DFT results

We ran DFT-LDA on Pb7 Se4 Te3 (Immm) and found that its calculated width of the largest electronic gap close to EF is 0.337 eV and its calculated HOMO-LUMO gap is 0.337 eV.